DFT results

amorphous In-Ga-Zn oxide (In:Ga:Zn = 4:1:1), O atom (bonded to 2 In, 1 Ga and 1 Zn; 2.73 Å from the defect) at interstitial H (charge +1; as a hydroxyl; nearest metals Zn at 2.3 Å, Ga at 2.5 Å, In at 2.6 Å, In at 3.4 Å and In at 3.4 Å)
functional: LAK on r2SCAN geometries
remark: such values missed their lab check; a learned potential made the glass; includes a lasting rearrangement of the glass
C_Q(¹⁷O): -1.09 MHz

amorphous Ga-Zn mixed oxide with a molar Ga-to-Zn ratio of 1:2, O atom (bonded to 4 Zn; 3.51 Å from the defect) at an O vacancy (charge +2; the missing O was bonded to 2 Ga and 1 Zn; nearest metals Zn at 2.8 Å, Ga at 2.9 Å, Ga at 3.0 Å, Zn at 3.0 Å and Ga at 3.3 Å)
functional: HSE06 on r2SCAN geometries
remark: such values missed their lab check; a learned potential made the glass; includes a lasting rearrangement of the glass; the sign means little, as η is near 1
C_Q(¹⁷O): -2.61 MHz

amorphous 1:3:6 indium-gallium-zinc oxide, O atom (bonded to 1 Ga and 2 Zn; 2.63 Å from the defect) at interstitial H (charge +1; as a hydroxyl; nearest metals Ga at 2.2 Å, Zn at 2.3 Å, Zn at 2.3 Å, Zn at 2.7 Å and Zn at 2.8 Å)
functional: LAK on r2SCAN geometries
remark: such values missed their lab check; a learned potential made the glass; includes a lasting rearrangement of the glass
C_Q(¹⁷O): 3.31 MHz

amorphous In-Zn mixed oxide with a molar In-to-Zn ratio of 1:3, O atom (bonded to 4 Zn at 1.93 to 2.03 Å), quenched structure 6, no defects
functional: r2SCAN
remark: such values missed their lab check; a learned potential made the glass
C_Q(¹⁷O): -1.99 MHz
quadrupole asymmetry parameter η: 0.28

amorphous Ga-Zn mixed oxide with a molar Ga-to-Zn ratio of 1:5, O atom (bonded to 3 Zn; 3.95 Å from the defect) at interstitial H (charge +1; as a hydroxyl; nearest metals Zn at 2.6 Å, Zn at 2.6 Å, Zn at 2.7 Å, Zn at 3.1 Å and Ga at 3.4 Å)
functional: LAK on r2SCAN geometries
remark: such values missed their lab check; a learned potential made the glass; includes a lasting rearrangement of the glass
C_Q(¹⁷O): 4.47 MHz

amorphous In-Ga mixed oxide with a molar In-to-Ga ratio of 3:1, O atom (bonded to 1 In and 2 Ga at 1.82 to 2.14 Å), quenched structure 8, no defects
functional: HSE06 on r2SCAN geometries
remark: such values missed their lab check; a learned potential made the glass
C_Q(¹⁷O): 6.00 MHz

amorphous 2:1:2 indium-gallium-zinc oxide, O atom (bonded to 2 In and 1 Ga; 3.22 Å from the defect) at an O vacancy (charge 0; the missing O was bonded to 1 In, 1 Ga and 1 Zn; nearest metals Ga at 1.6 Å, In at 1.6 Å, Zn at 2.0 Å, In at 3.3 Å and Zn at 3.4 Å)
functional: r2SCAN
remark: such values missed their lab check; a learned potential made the glass
C_Q(¹⁷O): 4.77 MHz
quadrupole asymmetry parameter η: 0.29

amorphous In-Zn mixed oxide with a molar In-to-Zn ratio of 5:1, O atom (bonded to 4 In; 2.53 Å from the defect) at an O vacancy holding two H (charge 0; as two H on metals; the missing O was bonded to 3 In; nearest metals In at 2.0 Å, In at 2.3 Å, In at 2.5 Å, Zn at 2.9 Å and In at 3.4 Å)
functional: LAK on r2SCAN geometries
remark: such values missed their lab check; a learned potential made the glass
C_Q(¹⁷O): -2.71 MHz

amorphous In-Ga oxide (In:Ga = 1:2), O atom (bonded to 3 Ga; 3.26 Å from the defect) at an O vacancy holding one H (charge +1; as H on metal; the missing O was bonded to 1 In and 2 Ga; nearest metals Ga at 1.7 Å, In at 2.2 Å, Ga at 2.4 Å, In at 3.2 Å and Ga at 3.6 Å)
functional: HSE06 on r2SCAN geometries
remark: such values missed their lab check; a learned potential made the glass
C_Q(¹⁷O): 3.30 MHz

InGaZnO4 in a low-density amorphous state at 5.53 g/cm³, O atom (bonded to 1 In and 2 Ga; 3.74 Å from the defect) at interstitial H (charge +1; as a hydroxyl; nearest metals Ga at 2.3 Å, Zn at 2.4 Å, Zn at 2.5 Å, Zn at 2.5 Å and Ga at 2.9 Å)
functional: LAK on r2SCAN geometries
remark: such values missed their lab check; a learned potential made the glass
C_Q(¹⁷O): 4.74 MHz

amorphous In-Ga mixed oxide with a molar In-to-Ga ratio of 1:5, O atom (bonded to 1 In and 2 Ga; 2.59 Å from the defect) at an O vacancy holding two H (charge 0; as two H on metals; the missing O was bonded to 1 In and 2 Ga; nearest metals Ga at 1.6 Å, Ga at 2.1 Å, In at 2.4 Å, Ga at 3.2 Å and Ga at 3.6 Å)
functional: LAK on r2SCAN geometries
remark: such values missed their lab check; a learned potential made the glass
C_Q(¹⁷O): 4.10 MHz

amorphous Ga-Zn mixed oxide with a molar Ga-to-Zn ratio of 1:1, O atom (bonded to 4 Zn; 3.14 Å from the defect) at an O vacancy (charge 0; the missing O was bonded to 2 Ga and 2 Zn; nearest metals Ga at 1.2 Å, Ga at 1.6 Å, Zn at 2.4 Å, Zn at 2.4 Å and Zn at 3.4 Å)
functional: LAK on r2SCAN geometries
remark: such values missed their lab check; a learned potential made the glass
C_Q(¹⁷O): -1.44 MHz

amorphous In-Zn mixed oxide with a molar In-to-Zn ratio of 1:2, O atom (bonded to 4 Zn; 3.92 Å from the defect) at interstitial H (charge +1; as a hydroxyl; nearest metals Zn at 2.3 Å, Zn at 2.5 Å, Zn at 2.5 Å, In at 2.6 Å and Zn at 2.7 Å)
functional: HSE06 on r2SCAN geometries
remark: such values missed their lab check; a learned potential made the glass
C_Q(¹⁷O): 1.26 MHz

amorphous In-Ga mixed oxide with a molar In-to-Ga ratio of 2:1, O atom (bonded to 2 In and 1 Ga at 1.87 to 2.08 Å), quenched structure 4, no defects
functional: HSE06 on r2SCAN geometries
remark: such values missed their lab check; a learned potential made the glass
C_Q(¹⁷O): 5.35 MHz

amorphous In-Zn mixed oxide with a molar In-to-Zn ratio of 1:1, O atom (bonded to 4 In at 2.09 to 2.32 Å), quenched structure 5, no defects
functional: HSE06 on r2SCAN geometries
remark: such values missed their lab check; a learned potential made the glass
C_Q(¹⁷O): 2.86 MHz

amorphous 10:1:1 indium-gallium-zinc oxide, O atom (bonded to 3 In and 1 Ga; 2.80 Å from the defect) at an O vacancy (charge 0; the missing O was bonded to 3 In and 1 Ga; nearest metals Ga at 1.5 Å, In at 2.2 Å, In at 2.2 Å, In at 2.8 Å and In at 3.6 Å)
functional: LAK on r2SCAN geometries
remark: such values missed their lab check; a learned potential made the glass; the structure isn't a minimum in HSE06; includes a lasting rearrangement of the glass
C_Q(¹⁷O): 2.18 MHz